Q: What does r2SCAN+rVV10 give for Y-substituted wurtzite AlN (16.7% cation-site substitution) ((0001) film, -1% biaxial strain, one Al<sub>40</sub>Y<sub>8</sub>N<sub>48</sub> SQS, lowest-barrier unconstrained switching path found, 48 f.u.)?
A: The volume per cation site (at the transition state) is 22.80 Å³, the c/a ratio (at the transition state) is 1.620 and the calculated band gap (at the transition state) is 3.63 eV.

Q: What does r2SCAN+rVV10 give for a freestanding Hf<sub>0.5</sub>Zr<sub>0.5</sub>O<sub>2</sub> membrane with (210) faces and 3 cation layers, derived from the antipolar orthorhombic Pbca polymorph (indexing cell: 10.0 × 5.2 × 5.1 Å, cation order: alternating Hf/Zr planes, adsorbates: none) (remark: not checked against measurements; it may have no barrier to the lower form; only metastable)?
A: The mean bond length of O bound to 2 cations (at the surface) is 2.02 Å, the mean Bader charge of O bound to 2 cations (at the surface) is -1.26 e, the mean bond length of O bound to 3 cations (at the surface) is 2.14 Å and the mean Bader charge of O bound to 3 cations (at the surface) is -1.32 e.

Q: What does RPBE//r2SCAN+rVV10 give for the reaction Cu(CO)2* + I* → Cu vacancy + CuI(CO)2(g) at a top Cu atom (originally bonded to 3 I) on (110) facet of CuI (1.52 nm² supercell) (remark: not checked against measurements; a state may be metastable; includes a rearrangement of the surface; the vacancy's form may be peculiar to r2SCAN+rVV10)?
A: The desorption energy of the etch product is 0.16 eV.

Task: estimate the DFT-r2SCAN result for an O atom (bonded to 2 In and 1 Zn; 3.42 Å from the defect) at an O vacancy holding one H (charge +1; as H on metal; the missing O was bonded to 2 In and 1 Ga; nearest metals Ga at 1.7 Å, In at 2.1 Å, Zn at 3.3 Å, In at 3.4 Å and In at 3.6 Å) in InGaZnO<sub>4</sub> (amorphous, low density, 4.75 g/cm³) (remark: such values missed their lab check; a learned potential made the glass; includes a lasting rearrangement of the glass).
Answer: quadrupole coupling C_Q of ¹⁷O 4.47 MHz and field-gradient asymmetry η 0.46

Task: estimate the DFT-r2SCAN result for rock salt GaN with Lu on 25% of the cation sites (stress-free, one quasi-random Ga36Lu12N48 cell) (remark: not checked against measurements).
Answer: lattice constant a 4.407 Å

Q: What does RPBE give for atomic Cl adsorbed on W(110), with half a layer of O in threefold hollows (2×1) (areal density of adsorbates: 0.88 nm⁻²)?
A: The shortest bond from adsorbate Cl to surface W is 2.50 Å.

Q: What does r2SCAN-D4/SMD//B3LYP-D4 with no outer waters give for the aqueous conversion of [Ru(C4H3O6)(H2O)3] (octahedral, doublet, ligand bound by 1 alcohol O and 2 carboxyl O, protonated at alcohol O) to [Ru(C4H3O6)(H2O)4] (octahedral, doublet, ligand bound by 1 alcohol O and 1 carboxyl O, protonated at alcohol O) (balanced by liquid water; ligand, in any protonation state: L-tartrate) (remark: not checked against measurements)?
A: The standard Gibbs energy change at 25 °C is 29.4 kJ/mol.

Q: What does transition-state theory on rev-vdW-DF2//r2SCAN+rVV10 give for the reaction Ru(tmm)(CO)3 → Ru(tmm)(CO)2* + CO* (Ru(tmm)(CO)3 = tricarbonyl(trimethylenemethane)ruthenium) on bare Pt(111) (1.07 nm² cell, gas at 10 Pa) (remark: this method missed its lab check on sticking probabilities; its electronic state is in doubt; the adsorbed molecule has a nearly broken bond; the product can fall back, so it assumes a further step that takes 1 s)?
A: The log10 of the net rate per site in s⁻¹, ignoring competing reactions (150 °C) is 0.1, the log10 of the net rate per site in s⁻¹, ignoring competing reactions (250 °C) is 0.4, the log10 of the net rate per site in s⁻¹, ignoring competing reactions (350 °C) is 0.7 and the log10 of the net rate per site in s⁻¹, ignoring competing reactions (450 °C) is 0.8.

Q: What does r2SCAN+rVV10 with HSE06 band edges give for an Al<sub>i</sub> center in 2H-MoSe<sub>2</sub> (chemical potentials referenced to the elemental phases) (remark: a lower state may be missing; not checked against measurements)?
A: The formation energy with Fermi level in mid gap is 1.67 eV and the most stable charge with Fermi level in mid gap is 1 e.

Task: estimate the DD-PBE0 on r2SCAN geometries result for interstitial Sc in a-SiCN:H with 39 at.% H (net charge +1, Fermi energy at midgap, cell average over ground-state sites) (remark: not checked against measurements; the glass is a bond-switching model).
Answer: solution energy (against a free Sc atom) -4.45 eV

Task: estimate the LC-ωPBE-D3(BJ)/SMD//B3LYP-D4 result for the aqueous cleavage of the B-N bond of B(OH)2-NHBH2 (a cluster model of boron nitride) by HF with H3O⁺ (associative mechanism, 3 additional explicit waters, preformed etchant complex at 1 mol/L) (remark: this method missed its lab check).
Answer: Gibbs energy of the fourth transition state relative to the separated reactants (B-N breaks and H transfer, 25 °C) 40.0 kJ/mol and Gibbs energy of the product complex relative to the separated reactants (25 °C) 0.7 kJ/mol

Task: estimate the DFT-r2SCAN result for SiO<sub>2</sub> (space group P3<sub>1</sub>21) (α-quartz, uniaxial compression along [10-10], all other stress components relaxed).
Answer: stiffness of the softest long-wavelength acoustic wave (at 22% compressive strain) 3.7 GPa

Q: What does r2SCAN on r2SCAN+rVV10 geometries give for an O atom (bonded to C, and to Mg of the surface) of intact adsorbed HCOOH on pristine MgO (100) facet (adsorbed at an areal density of 0.71/nm²) (remark: at best metastable, as a reacted form is lower)?
A: The Bader charge of O (ground state) is -1.35 e, the Bader charge of O (with the core hole, counting its charge) is -0.74 e and the adsorbate's gain of Bader electrons with the core hole (which overstates the charge transfer) is 0.25.

Q: What does harmonic transition-state theory on RPBE//rev-vdW-DF2 give for the reaction Mo(N(CH3)2)2* + H* → Mo(N(CH3)2)* + HN(CH3)2* on Mo(110) (remark: the saddle is only one stage's, and another may be higher; DFT didn't follow the whole path)?
A: The log10 of the forward rate constant in s⁻¹ (200 °C, per site at unit coverages) is -4.5, the log10 of the forward rate constant in s⁻¹ (300 °C, per site at unit coverages) is -1.4, the log10 of the forward rate constant in s⁻¹ (400 °C, per site at unit coverages) is 0.8 and the log10 of the backward rate constant in s⁻¹ (300 °C, per site at unit coverages) is 8.7.

Task: estimate the B2GP-PLYP-D3(BJ)//ωB97X-D3(BJ) result for the electron-induced dipolar dissociation of gaseous H<sub>2</sub>CS into S⁻ and CH<sub>2</sub>⁺ (remark: not checked against measurements).
Answer: thermochemical threshold energy at 0 K 13.72 eV

Q: What does DFT-r2SCAN give for an O atom (neighbours Zn at 1.91 Å (which has 4 O), In at 2.10 Å (6 O), In at 2.24 Å (5 O), In at 2.36 Å (6 O); 3.84 Å from the defect) at an O vacancy holding one H (charge -1; as H on metal; the missing O was bonded to 2 In and 2 Ga; nearest metals Ga at 1.8 Å, Ga at 2.2 Å, In at 2.3 Å, In at 2.3 Å and Ga at 3.4 Å) in amorphous In-Ga-Zn-O (In:Ga:Zn = 4:1:1) (remark: not checked against measurements; a learned potential made the glass; the structure isn't a minimum in HSE06; it may ionize in a larger cell; metals trap two of the electrons, and in HSE06 such forms are almost never as stable as charge +1; without the cell's charged background, about 0.2 eV higher per unit of positive charge; with the core hole its sign may differ)?
A: The initial-state O 1s binding-energy shift (relative to its element's mean in the defect-free film) is 0.05 eV and the initial-state O 1s binding-energy shift (relative to the same atom without the defect) is -0.62 eV.